First-principles data

Sr2RhGa6(10-10) (space group P-3m1), 15.6 Å thick film by r²SCAN → density of states within about 0.2 eV of the Fermi level 0.412 states/eV per atom